Relaxed structures from a DFT study of Bi on Si's site next to interstitial Cl in Si (Fd-3m)

They can include metastable forms and reference structures, such as a clean host or a free molecule. Learned potentials proposed many of the starting structures, and made any amorphous part.

A periodic cell (BiClSi255), relaxed in r2SCAN:
257
Lattice="-10.8885 10.8885 10.8885 10.8885 -10.8885 10.8885 10.8885 10.8885 -10.8885" pbc="T T T"
Si 9.529 9.53 -9.525
Si 10.902 8.181 -8.168
Si 8.17 10.89 -8.162
Si 9.548 6.827 -6.807
Si 6.81 9.53 -6.802
Si 5.444 5.454 -5.439
Si 8.176 8.173 -5.441
Si 9.536 4.089 -4.082
Si 6.812 6.811 -4.085
Si 12.25 6.804 -4.092
Si 4.088 9.533 -4.084
Si 9.534 9.532 -4.077
Si 6.799 12.255 -4.09
Si 4.085 4.147 -4.024
Si 13.601 5.356 -2.815
Si 5.444 2.732 -2.717
Si 8.171 5.449 -2.722
Si 2.724 5.491 -2.68
Si 5.448 8.172 -2.723
Si 10.9 8.169 -2.715
Si 2.728 10.896 -2.727
Si 8.157 10.895 -2.731
Si 5.435 13.622 -2.737
Si 15.024 6.651 -1.52
Si 4.087 1.37 -1.357
Si 14.967 1.36 -1.358
Si 1.367 4.095 -1.35
Si 6.813 4.086 -1.36
Si 12.25 4.079 -1.367
Si 17.715 4.055 -1.375
Si 9.532 6.811 -1.36
Si 1.371 9.535 -1.363
Si 6.807 9.531 -1.365
Si 9.522 12.239 -1.37
Si 4.086 12.257 -1.368
Si 6.796 14.973 -1.373
Si 4.079 17.684 -1.353
Si 9.548 1.364 -1.344
Si 20.402 1.351 -1.344
Si 4.09 6.833 -1.338
Si 13.686 7.97 -0.201
Si 0.002 -0.002 0.001
Si 5.448 0.009 0
Si 10.902 0.003 0.01
Si 16.306 0.003 0.028
Si 2.726 2.728 0.003
Si 8.176 2.73 0.002
Si 13.609 2.723 -0.001
Si 19.058 2.708 0.011
Si 0.011 5.446 0.007
Si 5.448 5.448 0.001
Si 16.357 5.406 -0.025
Si 10.9 5.456 -0.002
Si 2.727 8.182 0.011
Si 8.165 8.17 -0.001
Si 0.011 10.895 -0.007
Si 5.446 10.893 -0.006
Si 10.879 10.885 -0.009
Si 2.725 13.618 -0.009
Si 8.152 13.614 -0.017
Si 0.005 16.336 0
Si 5.441 16.331 0.002
Si 12.289 6.818 1.339
Si 9.529 -1.354 1.359
Si 14.958 -1.362 1.377
Si 4.07 -1.34 1.356
Si 1.367 1.36 1.358
Si 6.81 1.37 1.359
Si 12.254 1.366 1.369
Si 17.69 1.359 1.371
Si -1.332 4.055 1.358
Si 4.088 4.087 1.362
Si 9.534 4.095 1.361
Si 14.981 4.079 1.353
Si 1.371 6.808 1.364
Si 6.807 6.806 1.36
Si -1.342 9.523 1.352
Si 4.089 9.532 1.361
Si 9.52 9.533 1.362
Si 1.368 12.254 1.355
Si 6.805 12.253 1.353
Si -1.351 14.976 1.359
Si 4.082 14.972 1.36
Si 1.364 17.701 1.359
Si 5.418 -2.69 2.72
Si 10.891 -2.716 2.716
Si 16.336 -2.717 2.726
Si 2.722 0.011 2.723
Si 8.17 0.009 2.719
Si 13.61 0.005 2.729
Si 0.017 2.709 2.726
Si 5.445 2.723 2.722
Si 10.889 2.731 2.721
Si 16.336 2.724 2.725
Si -2.674 5.399 2.723
Si 2.728 5.444 2.725
Si 8.157 5.441 2.724
Si 13.617 5.443 2.707
Si 0.011 8.164 2.724
Si 5.446 8.165 2.722
Si 10.879 8.162 2.713
Si -2.692 10.89 2.718
Si 2.724 10.882 2.711
Si 8.159 10.897 2.726
Si 0.008 13.615 2.715
Si 5.444 13.609 2.714
Si 2.723 16.337 2.717
Si -2.692 16.363 2.72
Si 4.078 -4.075 4.077
Si 9.513 -4.062 4.069
Si 14.975 -4.075 4.087
Si 12.256 -1.36 4.077
Si 1.366 -1.348 4.084
Si 6.802 -1.346 4.076
Si -1.36 1.364 4.086
Si 4.086 1.364 4.083
Si 9.528 1.369 4.082
Si 14.974 1.365 4.082
Si -4.085 4.091 4.084
Si 1.374 4.074 4.085
Si 6.799 4.081 4.084
Si 12.252 4.093 4.077
Si -1.332 6.781 4.081
Si 4.086 6.803 4.086
Si 9.522 6.801 4.068
Si -4.016 9.482 4.067
Si 1.368 9.526 4.083
Si 6.805 9.524 4.082
Si 4.089 12.231 4.06
Si -1.342 12.253 4.082
Si 9.497 12.269 4.099
Si -4.034 15.015 4.094
Si 1.366 14.973 4.077
Si 12.021 9.523 4.24
Si 2.721 -2.719 5.44
Si 8.17 -2.707 5.425
Si 13.615 -2.714 5.446
Si 0 0.004 5.449
Si 5.447 0.008 5.442
Si 10.906 0.009 5.426
Si 16.334 0.005 5.44
Si -2.723 2.728 5.447
Si 2.727 2.716 5.45
Si 8.166 2.729 5.446
Si 13.616 2.732 5.433
Si 0.018 5.43 5.449
Si 10.892 5.458 5.434
Si -2.683 8.135 5.448
Si 2.725 8.163 5.447
Si 8.152 8.154 5.443
Si 0.008 10.886 5.444
Si 5.444 10.885 5.438
Si -2.704 13.612 5.441
Si 2.722 13.577 5.406
Si 0.003 16.336 5.436
Si 5.438 16.331 5.429
Si 10.867 -5.398 5.453
Si 5.435 5.434 5.451
Si 8.142 13.627 5.456
Si -5.274 10.739 5.592
Si 10.726 10.896 5.599
Si 4.088 14.918 6.747
Si 9.531 -6.801 6.805
Si 6.826 -4.093 6.773
Si 12.256 -4.068 6.813
Si 4.092 -1.364 6.796
Si 9.556 -1.36 6.773
Si 1.364 1.359 6.81
Si 6.804 1.367 6.808
Si 12.263 1.367 6.792
Si -1.355 4.081 6.81
Si 4.077 4.076 6.816
Si 9.534 4.093 6.798
Si 14.966 4.099 6.793
Si -4.082 6.806 6.803
Si 1.365 6.801 6.811
Si 6.796 6.798 6.802
Si 12.251 6.832 6.785
Si -6.813 9.505 6.847
Si -1.351 9.53 6.805
Si 4.082 9.531 6.801
Si 1.366 12.248 6.802
Si 6.794 12.243 6.81
Si -4.034 12.265 6.844
Si 9.408 9.5 6.907
Si 5.469 -2.743 8.123
Si 8.214 0.005 8.116
Si 10.907 2.732 8.147
Si 10.867 -8.153 8.208
Si 8.172 -5.446 8.16
Si 10.899 -2.71 8.163
Si 2.728 -0.011 8.161
Si 0.003 2.716 8.175
Si 5.434 2.716 8.185
Si -2.721 5.445 8.165
Si 2.715 5.436 8.179
Si 8.167 5.447 8.162
Si 13.604 5.462 8.153
Si -5.441 8.149 8.188
Si 0.005 8.171 8.165
Si 5.441 8.173 8.16
Si 10.877 8.166 8.172
Si -8.175 10.908 8.177
Si -2.692 10.891 8.192
Si 2.723 10.888 8.166
Si 8.098 10.89 8.231
Si 0.003 13.607 8.165
Si 5.438 13.6 8.16
Si 6.887 -1.387 9.447
Si 9.551 -4.092 9.514
Si 1.4 -1.379 9.535
Si 4.07 1.34 9.547
Si 9.557 1.363 9.499
Si 1.362 4.068 9.549
Si 6.806 4.086 9.524
Si 12.254 4.093 9.518
Si -1.362 6.815 9.52
Si 4.079 6.818 9.513
Si 9.527 6.803 9.533
Si -4.081 9.534 9.528
Si 1.364 9.53 9.53
Si 12.246 9.527 9.525
Si 6.761 9.525 9.569
Si 5.561 -0.009 10.784
Si 8.2 -2.734 10.872
Si 2.707 2.699 10.938
Si 8.206 2.731 10.852
Si -0.011 5.454 10.884
Si 5.447 5.47 10.867
Si -8.166 8.172 10.885
Si -2.723 8.175 10.888
Si 2.723 8.167 10.889
Si 8.165 8.17 10.893
Si 4.458 -1.753 11.853
Si 6.887 -4.159 12.219
Si 6.872 1.35 12.2
Si 1.133 1.523 12.24
Si 4.076 4.13 12.222
Si -1.48 4.189 12.217
Si 1.357 6.807 12.244
Si -4.128 6.852 12.242
Si 6.807 6.811 12.252
Cl 2.82 -0.854 12.752
Si 5.614 2.874 13.456
Si 5.56 -2.822 13.597
Si -0.162 2.881 13.614
Si -2.79 5.513 13.607
Si 2.714 5.459 13.625
Si 1.519 0.849 14.455
Si 4.07 -4.059 14.946
Bi 4.092 1.332 14.938
Si -4.094 4.093 14.961
Si 1.308 4.132 14.976
Si 5.434 -5.421 16.322
Si 2.707 -2.668 16.305
Si 2.604 2.864 16.47
Si 1.308 1.37 17.738

A periodic cell (BiClSi255), relaxed in HSE06:
257
Lattice="-10.8781 10.8781 10.8781 10.8781 -10.8781 10.8781 10.8781 10.8781 -10.8781" pbc="T T T"
Si 9.512 9.529 -9.508
Si 10.888 8.196 -8.145
Si 9.526 6.81 -6.806
Si 14.933 6.778 -6.763
Si 9.47 12.264 -6.773
Si 12.068 9.573 -6.608
Si 10.881 5.446 -5.447
Si 16.309 5.426 -5.419
Si 8.15 8.155 -5.438
Si 8.122 13.617 -5.42
Si 10.734 10.919 -5.299
Si 9.522 4.085 -4.084
Si 14.959 4.065 -4.067
Si 6.794 6.796 -4.08
Si 12.233 6.808 -4.083
Si 4.076 9.515 -4.078
Si 6.779 12.232 -4.07
Si 9.43 9.508 -3.999
Si 5.431 2.74 -2.732
Si 10.896 2.735 -2.727
Si 2.723 5.432 -2.711
Si 8.159 5.44 -2.721
Si 13.602 5.448 -2.726
Si 5.435 8.157 -2.718
Si 10.868 8.159 -2.712
Si 8.104 10.882 -2.668
Si 5.426 13.589 -2.723
Si 4.085 17.483 -1.554
Si 4.054 1.395 -1.38
Si 9.543 1.377 -1.371
Si 14.957 1.355 -1.355
Si 1.355 4.075 -1.35
Si 6.8 4.08 -1.361
Si 12.248 4.092 -1.364
Si 17.672 4.079 -1.363
Si 4.079 6.797 -1.358
Si 9.515 6.797 -1.355
Si 1.365 9.518 -1.353
Si 12.235 9.515 -1.357
Si 4.071 12.235 -1.357
Si 9.517 12.229 -1.351
Si 6.811 14.934 -1.367
Si 6.766 9.513 -1.328
Si 2.543 18.719 -0.318
Si 0.01 0.014 0.037
Si 2.706 2.73 0.037
Si 8.189 2.745 -0.005
Si 13.598 2.722 -0.004
Si 19.028 2.721 -0.004
Si 5.443 5.443 -0.001
Si 10.891 5.451 -0.002
Si 2.723 8.158 0.002
Si 8.156 8.159 0.005
Si 0 10.879 -0.001
Si 5.423 10.882 0.016
Si 10.881 10.872 0.005
Si 2.713 13.597 -0.003
Si 8.169 13.585 0.006
Si 6.846 1.397 1.365
Si 12.24 1.36 1.354
Si 17.672 1.361 1.356
Si 1.188 1.552 1.415
Si 4.077 4.098 1.364
Si 9.54 4.095 1.354
Si 14.954 4.081 1.356
Si 1.356 6.802 1.356
Si 6.798 6.798 1.362
Si 12.243 6.806 1.36
Si -1.36 9.522 1.358
Si 4.075 9.516 1.363
Si 9.518 9.517 1.363
Si 1.358 12.24 1.359
Si 6.8 12.235 1.364
Si 4.09 14.948 1.35
Si 1.331 17.648 1.359
Cl 2.8 -1.003 1.706
Si 8.175 -0.009 2.71
Si 13.594 -0.021 2.698
Si 19.025 0.008 2.727
Si 5.438 2.731 2.708
Si 10.879 2.718 2.713
Si 16.311 2.717 2.712
Si 2.712 5.45 2.725
Si 8.159 5.436 2.712
Si 13.595 5.439 2.716
Si 0.003 8.163 2.713
Si 5.436 8.159 2.717
Si 10.878 8.158 2.72
Si -2.719 10.881 2.717
Si 2.729 10.883 2.711
Si 8.16 10.875 2.722
Si -0.003 13.601 2.715
Si 5.446 13.597 2.723
Si -2.715 16.324 2.713
Si 2.727 16.312 2.706
Si -0.145 2.861 2.76
Si 2.281 0.42 3.139
Si 14.957 1.326 4.045
Si 9.543 -4.091 4.096
Si 14.958 -4.075 4.074
Si 6.846 -1.354 4.117
Si 12.24 -1.366 4.079
Si 17.672 -1.363 4.08
Si 4.106 1.43 4.149
Si 9.523 1.356 4.076
Si 1.341 4.109 4.094
Si 6.801 4.077 4.077
Si 12.236 4.074 4.071
Si 17.657 4.088 4.074
Si -1.361 6.807 4.07
Si 4.081 6.801 4.081
Si 9.511 6.796 4.07
Si 14.949 6.801 4.076
Si -4.078 9.523 4.076
Si 1.383 9.519 4.057
Si 6.792 9.518 4.073
Si 12.236 9.518 4.081
Si -1.358 12.242 4.075
Si 4.084 12.239 4.08
Si 9.521 12.233 4.083
Si 6.802 14.943 4.097
Si 1.362 14.961 4.073
Si 2.707 -2.683 5.45
Si 13.598 -2.724 5.441
Si 10.879 -0.007 5.437
Si 16.311 -0.007 5.437
Si 8.159 2.714 5.434
Si 13.59 2.666 5.386
Si 5.438 5.437 5.438
Si 10.867 5.435 5.425
Si 16.304 5.436 5.431
Si -2.709 8.165 5.426
Si 2.725 8.163 5.438
Si 8.145 8.154 5.425
Si 13.592 8.155 5.438
Si -5.432 10.882 5.438
Si 0.039 10.885 5.399
Si 5.442 10.879 5.441
Si 10.875 10.874 5.442
Si -2.719 13.612 5.428
Si 2.724 13.602 5.434
Si 10.896 -5.446 5.455
Si 8.189 -2.725 5.464
Si 5.438 -0.012 5.451
Si 2.701 2.763 5.482
Si -0.01 5.461 5.454
Si 8.159 13.586 5.453
Si 14.954 4.001 6.721
Si -1.297 9.518 6.736
Si 9.522 -6.804 6.805
Si 14.959 -6.787 6.785
Si 6.8 -4.08 6.799
Si 12.248 -4.084 6.811
Si 4.077 -1.355 6.818
Si 9.54 -1.365 6.815
Si 1.341 1.374 6.828
Si 6.801 1.358 6.797
Si 12.236 1.351 6.793
Si -1.365 4.084 6.804
Si 4.077 4.105 6.824
Si 9.516 4.076 6.796
Si -4.067 6.791 6.775
Si 1.365 6.81 6.804
Si 6.797 6.796 6.797
Si 12.222 6.792 6.782
Si -6.788 9.509 6.79
Si 4.084 9.52 6.799
Si 9.498 9.512 6.779
Si 1.368 12.242 6.792
Si 6.802 12.229 6.811
Si -4.076 12.256 6.785
Si 13.557 5.31 8.029
Si -2.607 10.923 8.046
Si -5.415 8.149 8.134
Si 10.853 8.163 8.137
Si 10.881 -8.167 8.165
Si 8.159 -5.441 8.16
Si 5.443 -2.721 8.163
Si 10.891 -2.721 8.171
Si 2.712 0.006 8.169
Si 8.159 -0.007 8.156
Si 13.595 -0.003 8.158
Si -0.009 2.735 8.18
Si 5.438 2.718 8.156
Si 10.867 2.706 8.155
Si -2.719 5.441 8.161
Si 8.158 5.438 8.157
Si 2.718 5.454 8.174
Si 0.009 8.166 8.154
Si 5.442 8.158 8.158
Si -8.151 10.864 8.153
Si 2.723 10.88 8.155
Si 8.163 10.871 8.165
Si 5.437 13.588 8.166
Si -3.927 9.557 9.373
Si 9.526 -9.525 9.529
Si 4.079 -4.077 9.516
Si 9.515 -4.074 9.517
Si 6.798 -1.358 9.518
Si 4.081 1.362 9.521
Si 9.511 1.35 9.516
Si 1.366 4.084 9.529
Si 6.797 4.077 9.516
Si 12.222 4.063 9.512
Si -1.341 6.794 9.513
Si 4.083 6.804 9.524
Si 9.518 6.799 9.518
Si 1.365 9.522 9.515
Si 6.802 9.515 9.52
Si 12.209 9.518 9.489
Si -5.214 11.069 10.655
Si 5.435 -5.437 10.876
Si 10.868 -5.432 10.879
Si 2.723 -2.718 10.877
Si 8.156 -2.714 10.878
Si 5.436 -0.002 10.878
Si 2.725 2.719 10.882
Si 8.145 2.705 10.874
Si -5.415 5.414 10.869
Si 0.009 5.434 10.885
Si 5.442 5.439 10.878
Si 10.853 5.418 10.882
Si -2.699 8.149 10.869
Si 2.719 8.156 10.875
Si 8.163 8.161 10.88
Si 0.006 10.882 10.87
Si 5.439 10.873 10.877
Bi -5.942 8.677 11.397
Si 9.429 -6.718 12.227
Si 6.766 -4.047 12.233
Si 4.075 -1.356 12.236
Si 1.383 1.338 12.238
Si 6.791 1.354 12.237
Si -1.297 4.017 12.237
Si 4.084 4.08 12.239
Si 9.498 4.06 12.231
Si 1.365 6.796 12.241
Si 6.802 6.801 12.235
Si -1.343 9.509 12.228
Si 4.081 9.507 12.227
Si -3.928 6.654 12.277
Si 8.103 -5.387 13.601
Si 5.422 -2.703 13.601
Si 2.729 -0.008 13.603
Si 0.039 2.68 13.605
Si 5.442 2.721 13.598
Si -2.607 5.327 13.643
Si 2.723 5.436 13.6
Si 0.006 8.151 13.602
Si 5.439 8.158 13.592
Si -5.214 7.936 13.789
Si 6.802 4.091 14.949
Si 4.084 1.36 14.959
Si 1.368 4.072 14.961
Si 2.724 2.715 16.321
Si 5.437 5.447 16.307
Si 1.362 1.353 17.68

A periodic cell (BiClSi255), relaxed in DD-r2SCAN (8.5% exact exchange):
257
Lattice="-10.8755 10.8755 10.8755 10.8755 -10.8755 10.8755 10.8755 10.8755 -10.8755" pbc="T T T"
Si 9.51 9.528 -9.504
Si 10.885 8.194 -8.142
Si 9.524 6.808 -6.803
Si 14.93 6.778 -6.761
Si 9.466 12.262 -6.77
Si 12.065 9.573 -6.606
Si 10.879 5.445 -5.445
Si 16.305 5.426 -5.417
Si 8.148 8.154 -5.435
Si 8.119 13.614 -5.417
Si 10.732 10.918 -5.297
Si 9.52 4.085 -4.082
Si 14.955 4.065 -4.066
Si 6.792 6.795 -4.078
Si 12.23 6.807 -4.082
Si 4.075 9.513 -4.076
Si 6.777 12.229 -4.068
Si 9.428 9.507 -3.998
Si 5.429 2.739 -2.73
Si 10.893 2.735 -2.725
Si 16.312 2.71 -2.711
Si 2.723 5.432 -2.709
Si 8.157 5.439 -2.72
Si 13.598 5.447 -2.725
Si 5.434 8.155 -2.716
Si 10.865 8.158 -2.711
Si 2.716 10.873 -2.719
Si 8.102 10.879 -2.667
Si 5.424 13.586 -2.722
Si 4.086 17.479 -1.553
Si 4.054 1.395 -1.378
Si 9.541 1.377 -1.37
Si 14.954 1.355 -1.355
Si 6.798 4.079 -1.359
Si 12.245 4.091 -1.364
Si 17.667 4.079 -1.362
Si 4.078 6.795 -1.357
Si 9.513 6.796 -1.353
Si 1.365 9.516 -1.351
Si 12.232 9.513 -1.356
Si 4.07 12.232 -1.356
Si 6.811 14.929 -1.367
Si 1.354 4.074 -1.349
Si 6.765 9.512 -1.327
Si 9.515 12.226 -1.35
Si 2.542 18.712 -0.32
Si 0.009 0.015 0.037
Si 2.705 2.729 0.039
Si 8.187 2.745 -0.004
Si 13.595 2.722 -0.004
Si 19.023 2.721 -0.003
Si 5.442 5.442 0
Si 10.889 5.45 -0.001
Si 2.722 8.156 0.002
Si 8.154 8.157 0.006
Si 0 10.876 0
Si 5.421 10.879 0.017
Si 10.879 10.87 0.006
Si 2.712 13.594 -0.002
Si 8.167 13.581 0.007
Si 5.463 16.285 -0.01
Si 6.844 1.398 1.366
Si 12.237 1.36 1.354
Si 17.667 1.361 1.357
Si 1.187 1.552 1.418
Si 4.076 4.097 1.365
Si 9.538 4.095 1.355
Si 14.951 4.08 1.356
Si 1.356 6.801 1.356
Si 6.797 6.797 1.362
Si 12.241 6.805 1.36
Si -1.36 9.52 1.358
Si 4.074 9.515 1.364
Si 9.516 9.515 1.363
Si 1.358 12.237 1.36
Si 6.799 12.232 1.365
Si 4.089 14.945 1.351
Si 1.331 17.644 1.358
Cl 2.814 -0.997 1.712
Si 8.173 -0.009 2.711
Si 13.591 -0.021 2.699
Si 19.02 0.008 2.728
Si 5.436 2.731 2.708
Si 10.876 2.718 2.713
Si 16.307 2.717 2.712
Si 2.712 5.449 2.726
Si 8.157 5.436 2.712
Si 13.592 5.438 2.716
Si 0.003 8.162 2.713
Si 5.435 8.157 2.717
Si 10.876 8.157 2.72
Si -2.718 10.879 2.717
Si 2.728 10.881 2.711
Si 8.158 10.873 2.723
Si -0.003 13.598 2.715
Si 5.444 13.594 2.724
Si -2.714 16.32 2.713
Si 2.726 16.309 2.706
Si -0.145 2.86 2.762
Si 2.282 0.421 3.14
Si 14.953 1.326 4.045
Si 9.541 -4.09 4.096
Si 14.954 -4.074 4.074
Si 6.844 -1.353 4.117
Si 12.237 -1.365 4.079
Si 17.667 -1.363 4.08
Si 4.104 1.431 4.15
Si 9.521 1.356 4.076
Si 1.34 4.11 4.094
Si 6.799 4.077 4.077
Si 12.233 4.073 4.07
Si 17.653 4.088 4.073
Si -1.361 6.807 4.069
Si 4.08 6.8 4.081
Si 9.509 6.795 4.07
Si 14.945 6.801 4.076
Si -4.077 9.522 4.076
Si 1.382 9.517 4.057
Si 6.79 9.516 4.073
Si -1.357 12.24 4.074
Si 4.083 12.237 4.079
Si 6.801 14.94 4.097
Si 1.362 14.958 4.072
Si 16.312 -5.43 5.429
Si 2.705 -2.68 5.449
Si 13.595 -2.723 5.441
Si 5.436 -0.011 5.45
Si 10.876 -0.007 5.437
Si 16.307 -0.007 5.436
Si 8.157 2.714 5.433
Si 13.586 2.666 5.386
Si 5.436 5.437 5.437
Si 10.865 5.434 5.424
Si 16.3 5.435 5.429
Si -2.708 8.164 5.425
Si 2.725 8.162 5.437
Si 8.143 8.153 5.424
Si 13.588 8.154 5.437
Si -5.431 10.88 5.438
Si 0.039 10.883 5.4
Si 5.441 10.877 5.44
Si 10.873 10.872 5.442
Si -2.718 13.609 5.428
Si 2.723 13.599 5.434
Si 10.893 -5.444 5.454
Si 8.187 -2.723 5.464
Si 2.699 2.764 5.483
Si -0.01 5.461 5.454
Si 8.158 13.584 5.453
Si 14.951 4.001 6.72
Si -1.298 9.517 6.736
Si 9.52 -6.802 6.804
Si 14.955 -6.785 6.784
Si 6.798 -4.079 6.799
Si 12.245 -4.083 6.811
Si 4.076 -1.354 6.817
Si 9.538 -1.364 6.814
Si 1.34 1.375 6.829
Si 6.799 1.358 6.796
Si 12.233 1.351 6.792
Si -1.365 4.084 6.803
Si 4.076 4.105 6.824
Si 9.514 4.076 6.795
Si -4.065 6.789 6.772
Si 1.366 6.809 6.803
Si 6.796 6.795 6.796
Si 12.219 6.79 6.781
Si -6.787 9.508 6.788
Si 4.083 9.518 6.798
Si 9.496 9.51 6.779
Si 1.368 12.239 6.791
Si 6.801 12.227 6.81
Si -4.075 12.253 6.784
Si 13.554 5.31 8.029
Si -2.608 10.919 8.047
Si -5.412 8.146 8.128
Si 10.85 8.161 8.136
Si 10.878 -8.164 8.164
Si 8.157 -5.439 8.159
Si 5.442 -2.719 8.161
Si 10.889 -2.72 8.169
Si 2.712 0.007 8.168
Si 8.157 -0.007 8.155
Si -0.01 2.735 8.18
Si 5.436 2.718 8.156
Si 10.865 2.705 8.153
Si -2.718 5.44 8.159
Si 8.156 5.437 8.156
Si 2.718 5.454 8.173
Si 0.01 8.165 8.152
Si 5.441 8.157 8.157
Si -8.15 10.862 8.153
Si 2.723 10.878 8.154
Si 8.161 10.869 8.164
Si -3.928 9.553 9.373
Si 9.523 -9.522 9.527
Si 4.078 -4.076 9.514
Si 9.513 -4.072 9.515
Si 6.797 -1.357 9.516
Si 4.08 1.362 9.519
Si 9.509 1.351 9.514
Si 1.366 4.084 9.528
Si 6.796 4.077 9.514
Si 12.219 4.061 9.51
Si -1.339 6.791 9.511
Si 4.082 6.803 9.523
Si 9.515 6.797 9.516
Si 1.365 9.52 9.514
Si 6.801 9.514 9.519
Si 12.206 9.514 9.488
Si -5.21 11.07 10.653
Si 5.434 -5.435 10.874
Si 10.865 -5.43 10.877
Si 2.722 -2.717 10.876
Si 8.154 -2.713 10.876
Si 5.435 -0.002 10.876
Si 2.725 2.718 10.881
Si 8.143 2.705 10.872
Si 0.01 5.433 10.884
Si 5.441 5.438 10.876
Si 10.85 5.416 10.88
Si -2.694 8.147 10.866
Si 2.718 8.154 10.874
Si 8.161 8.16 10.879
Si 0.006 10.88 10.869
Si 5.437 10.871 10.875
Bi -5.94 8.68 11.4
Si 9.427 -6.716 12.226
Si 6.764 -4.045 12.231
Si 4.074 -1.355 12.234
Si 1.382 1.338 12.236
Si 6.79 1.354 12.235
Si -1.298 4.017 12.236
Si 4.083 4.079 12.237
Si 9.496 4.059 12.229
Si 1.365 6.795 12.239
Si 6.801 6.8 12.233
Si -1.342 9.507 12.227
Si 4.08 9.506 12.225
Si -3.928 6.654 12.273
Si 8.102 -5.386 13.598
Si 5.421 -2.702 13.598
Si 2.728 -0.008 13.6
Si 0.039 2.68 13.602
Si 5.441 2.721 13.596
Si -2.608 5.328 13.639
Si 2.723 5.435 13.597
Si 0.006 8.149 13.599
Si 5.437 8.156 13.59
Si -5.21 7.934 13.79
Si 6.801 4.09 14.946
Si 1.358 -1.359 14.956
Si -1.357 1.355 14.959
Si 4.083 1.36 14.956
Si 1.368 4.072 14.959
Si 2.723 2.715 16.318
Si 1.362 1.353 17.677
